Calculated properties

crystal & space group & method & volume [Å³/atom] \\
\hline
V2Pt & Cmcm & DFT (PBE) & 14 \\